DFT results

formula; space group; theory; remark; RPBE ΔΔE_ads (H − OH) [eV]
Tb4Bi3Te; I4/mmm; RPBE; +1.61 eV on another face; 1.24
BiIn₂Te₃; P-3m1, trigonal; RPBE; relaxed again to a volume 11% larger than its try's; -0.05